| crystal | symmetry | theory | remark | heat of formation [eV/atom] |
|---|---|---|---|---|
| trigonal Ru2BiO6 | #162 | OFR2 | - | -1.11 |
| Ti2NbMn3 | P4/mmm | PET-OMat-S (machine-learned potential) | - | -0.25 |
| Hg5STe4 | Imm2 | PET-OMAD-S (machine-learned potential) | - | -0.13 |
| trigonal RaZn2P2 | #164 | GGA-PBEsol | - | -0.58 |
| CaAlBr6 | Fm-3m | r2SCAN meta-GGA | - | -1.39 |
| monoclinic Sn3S2Se | #15 | WC | - | -0.46 |
| orthorhombic HgSnS2 | #38 | DFT-LDA | doubtful: it includes the strain energy of another functional's geometry | -0.26 |
| trigonal TiReS4 | #164 | r2SCAN+D3(BJ) | - | -0.92 |